We ran r2SCAN+rVV10 on a C atom (in CH3; bonded to 3 H, and to C of the surface) of reacted GaMe3 (split into C2H6Ga (on O) and C2H6 (with CH3 from the slab, with no bond to the surface)) on low-cristobalite SiO2(101) covered with OCH3 at an areal density of 4.9 nm⁻² (coverage 0.61 per nm²) (remark: other products may be lower) and found that its interatomic distance between bonded C and H atoms is 1.09 Å, its bond distance r(C–C) to the surface is 1.52 Å and its Δz above the uppermost heavy atom of the adsorbate-free surface is 1.0 Å.